Simulation summary

Compound  Space group  Method  Result
melilite-type Ca₂ZnSi₂O₇  -  r²SCAN + spin-orbit coupling  valence spin splitting 0.00 meV; conduction spin splitting 0.00 meV
monoclinic lead manganite  C2/c, #15  r²SCAN+U shifted to the HSE06 gap  refractive index at long wavelengths 2.81; electronic permittivity 7.92; refractive index at 589 nm 3.18; birefringence at long wavelengths 0.150; birefringence at 589 nm 0.317; onset of direct absorption at 1 per μm 2.31 eV
RbAcTe4  P4/nbm  r²SCAN+rVV10  electrons per atom (filled shells, Rb 4p) 6.0; band centre from the valence band top (filled shells, Rb 4p) -11.47 eV; electrons per atom (filled shells, Ac 6d) 2.0; electrons per atom (filled shells, Ac 5f) 0.4; band centre from the valence band top (filled shells, Ac 5f) -3.04 eV; electrons per atom (filled shells, Te 5s) 1.8
hexagonal Ga1 Sc1 Zn4  P6/mmm, #191  r²SCAN  interband ε2 (0.5 eV) 37; interband ε2 (0.75 eV) 31; interband ε2 (1 eV) 36; interband ε2 (1.25 eV) 36; interband ε2 (1.5 eV) 31; interband ε2 (2 eV) 21
orthorhombic lutetium oxycarbonate  Cmcm, #63  r²SCAN shifted to the HSE06 gap  onset of direct absorption at 1 per μm 6.83 eV; calculated onset above band gap 0.54 eV; onset of direct absorption at 10 per μm 7.26 eV; direct absorption at 589 nm 0.00 per μm; efficiency of an ideal solar cell 0.5 μm thick by direct absorption 0.0 %
triclinic F4 H6 O1  P1̄, #2  HSE  calculated band gap 9.81 eV
monoclinic H5 Na3 Rb2  C2/m, #12  r²SCAN shifted to the HSE06 gap  refractive index at long wavelengths 1.64; electronic permittivity 2.70; refractive index at 589 nm 1.69; birefringence at long wavelengths 0.005; birefringence at 589 nm 0.007; Abbe number 18
orthorhombic Ge1 Se1 Te1  Immm, #71  r²SCAN+rVV10  mean Bader charge (Ge) 0.69 e; mean Bader charge (Te) -0.13 e; mean Bader charge (Se) -0.56 e
rhombohedral C2 Co1 Lu1 O6  R3̄, #148  r²SCAN+U  calculated least direct gap 1.58 eV
cryolite-type Na₃TiF₆  -  r²SCAN+U  nearest neighbours (Ti–F) 1.95 Å; nearest neighbours (Na–F) 2.20 Å
monoclinic Pd1 Te6 V2  C2/m, #12  r²SCAN+rVV10  mean Bader charge (Pd) -0.17 e; mean Bader charge (V) 1.11 e; mean Bader charge (Te) -0.34 e
Mn2IrS6  P-1  r²SCAN+rVV10  volume 18.6 Å³ per atom